According to PBEsol on HSE06 geometries, an Al_Si-Fe_i pair in Si (silicon) (charge +1, spin 2, about Cs symmetry, nucleus: Al with 4 Si at 2.37 to 2.51 Å and 1 Fe at 2.45 Å, part of the defect, 2.45 Å from the atom with the most spin) has a ²⁷Al nuclear quadrupole coupling constant (NQCC) of -13.5 MHz and a site spin magnetisation (Voronoi-cell integration) of 0.110 electrons. According to B2GP-PLYP-D3(BJ)//ωB97X-D3(BJ), the gas-phase dissociative ionization e⁻ + AlMe2(OEt) → AlMe2 + OEt⁺ (rearranged) + 2 e⁻ (remark: not checked against measurements) has a thermochemical threshold at 0 K of 11.29 eV. At the RPBE//rev-vdW-DF2 level, the dissociation of adsorbed CHCHCHCHCHCH into adsorbed CHCHCHCHCHC and H on Rh(111) (remark: not checked against measurements) shows a reaction energy with each species adsorbed separately of -0.12 eV. According to r2SCAN, an O atom (bonded to 1 In and 3 Zn; 2.66 Å from the defect) at interstitial H (charge +1; as a hydroxyl; nearest metals Zn at 2.3 Å, Zn at 2.4 Å, Zn at 2.5 Å, Zn at 2.6 Å and Zn at 2.7 Å) in a-In-Zn-O (cation ratio In:Zn = 1:3) (remark: not checked against measurements; a learned potential made the glass; without the cell's charged background, about 0.2 eV higher per unit of positive charge; with the core hole its sign may differ) has an O 1s XPS binding energy shift (initial-state approximation) referenced to the mean of all O sites in the defect-free film of -0.03 eV and a defect-induced initial-state shift in the O 1s binding energy of the same atom of 0.06 eV. According to r²SCAN molecular dynamics, the recoil ejection of O from the surface of bare α-quartz SiO2(0001), closed by siloxane bridges (kick 25° from the outward normal at a random open azimuth to the O atom, which has 2 O-Si bonds to the surface and is outermost, 1.44 nm² cell at 0 K, one trajectory after a recoil of 11.57 eV) has a maximum restoring force on the O atom of 7.61 eV/Å, an upward displacement of the O atom at maximum force of 0.87 angstrom, a polar ejection angle θ as the O clears the surface of 39 degrees, a kinetic energy of O parallel to the surface at the moment of escape of 0.53 eV, a kinetic energy of the substrate when O clears the surface of 1.17 eV and a largest substrate-atom displacement u_max at the instant the emitted O gets clear of 0.68 angstrom. At the harmonic transition-state theory on RPBE//rev-vdW-DF2 level, the reaction Ti(N(CH3)2)(Cp)* → Ti(N(CH3)2)* + (Cp)* on Si-terminated C49-TiSi2(021) (axes a < c < b) shows a 200 °C forward rate constant, log10(k/s⁻¹) of 2.8, a 300 °C forward rate constant, log10(k/s⁻¹) of 4.9, a 400 °C forward rate constant, log10(k/s⁻¹) of 6.3 and a log10 of the backward rate constant in site⁻¹ s⁻¹ at 300 °C and unit coverages of 6.8. At the B3LYP-D4/C-PCM level, the first intermediate in the cleavage of the Y–O bond of the Y2O3 cluster model Y(OH)F(H2O)-OY(OH)2(H2O) by HF2⁻ in water (3 further explicit waters, etchant at 1 mol/L, a path on which the metal first binds the new group; at this point: with the bond whole and a new group other than water on the metal) shows a distance between the central Y and the leaving O of 2.304 angstrom. According to transition-state theory on optB88-vdW//r²SCAN+rVV10, the reaction Hf(NMe2)4 → Hf(NMe2)3* + NMe2* (Hf(NMe2)4 = tetrakis(dimethylamido)hafnium) at a full inhibitor layer of butanethiol (bound by BuSH → C4H9S* + ½ H2; 6.1 per nm²), less one molecule per cell, on bare copper(111) (10 Pa gas pressure, 1.48 nm² cell) (remark: not checked against measurements; a surface atom is drawn up, over an unknown barrier; from a constrained structure, not a true saddle; its electronic state is in doubt; with estimated vibrations) has a log10(k/s⁻¹) from the adsorbed state at 250 °C of -28.3. According to rev-vdW-DF2//r²SCAN+rVV10, NMe3 adsorbed on β-Si3N4(0001) with 6.0 NH2 and 6.0 NH per nm² (non-dissociative adsorption, θ = 0.67 nm⁻²) (remark: not checked against measurements) has an adsorption energy, negative when adsorption is favourable of -0.34 eV. According to ωB97M-V//ωB97X-D3(BJ), gaseous MoCl(CO)4 (name: tetracarbonylchloromolybdenum) (remark: a ground state's spin is unsure) has a positive-ion energy change on relaxing from the neutral's geometry of -0.46 eV. According to rev-vdW-DF2, cyclo[C(CH2CH3)CH2CHCHCHCH] adsorbed on Mo(321) (remark: this method missed its lab check) has a formation energy referenced to gas-phase CH4 and H2 of 4.88 eV. At the r²SCAN-D4//PBE0-D3(BJ) level, the gas-phase reaction BiMe3 → BiMe2 + Me (remark: not checked against measurements) shows a bond dissociation enthalpy (BDE) at 298 K of 195.4 kJ mol⁻¹. At the transition-state theory on optB88-vdW//r²SCAN+rVV10 level, the reaction [C4H9O3P]H* + MoCl5 → [C4H9O3P]MoCl4* + HCl at a full inhibitor layer of butylphosphonic acid (bound by BuPO3H2 + OH* → PC4H10O3* + H2O; 4.7 per nm²) on amorphous Ta2O5 with 4.7 OH per 100 Å² of surface (10 Pa gas pressure, 1.27 nm² cell) (remark: not checked against measurements; an unconfirmed saddle; one patch of a glass that a learned potential made; the slab has a lower form; with estimated vibrations) shows a lg(r_net / s⁻¹) per site, competing pathways excluded, T = 250 °C of -15.9, a lg(r_net / s⁻¹) per site, competing pathways excluded, T = 400 °C of -12.3 and a lg(r_net / s⁻¹) per site, competing pathways excluded, T = 550 °C of -10.0. According to r²SCAN+rVV10, one N2 molecule in fluorosilicate glass (SiOF) with 7% F (modelled as Si36F8O68) (at one cell's bottleneck, in a ring of 7 Si and 7 O atoms, centred 2.2 Å from the nearest atom of the undisturbed glass, closest contact N to O 2.55 Å, at the transition state) (remark: the glass is a bond-switching model) has a harmonic wavenumber ν̃ of the highest-frequency guest mode in a rigid glass matrix of 2480 cm⁻¹, a 2nd highest harmonic frequency of the guest (host atoms fixed) of 280 cm⁻¹, a 3rd highest guest harmonic frequency in the frozen-host approximation of 210 cm⁻¹, a 4th highest harmonic frequency of the guest (host atoms fixed) of 180 cm⁻¹ and a 5th highest harmonic frequency of the guest (host atoms fixed) of 160 cm⁻¹. According to HSE06 on r²SCAN geometries, the metal with the most spin at interstitial H (charge 0; with a neutral H atom or a hole on O) in amorphous Ga-Zn oxide (Ga:Zn = 2:1) (remark: a learned potential made the glass; the isotropic part lacks core polarization; such forms are almost never the stable ones; some sites aren't minima in HSE06) has an isotropic ⁶⁷Zn hyperfine coupling (mean over 4 sites where that is Zn) of -60.0 MHz, an isotropic ⁶⁷Zn hyperfine coupling (lowest of 4 sites where that is Zn) of -78.0 MHz, an isotropic ⁶⁷Zn hyperfine coupling (highest of 4 sites where that is Zn) of -42.0 MHz and a scatter (1σ) of the isotropic ⁶⁷Zn hyperfine coupling (over 4 sites where that is Zn) of 20 MHz. According to ωB97M-V/SMD//B3LYP-D4 with 12 explicit outer waters, the dissociation of [Cu(C5H7O2)(H2O)4]⁺ into [Cu(C5H7O2)(OH)(H2O)3] and H⁺ in aqueous solution (ligand, in any protonation state: acetylacetonate) (remark: this method missed its lab check; the method's mean absolute error on like measurements is 1.6 log units) has an acid dissociation exponent at 25 °C of 7.6 and a standard Gibbs free energy of reaction at 25 °C of 43.6 kJ mol⁻¹.